Calculated properties

* SbVN$_{2}$Cl$_{2}$ (space group R3m), two-dimensional structure, 2 layers: vdW-DF-C09 net moment 0.04 μB per atom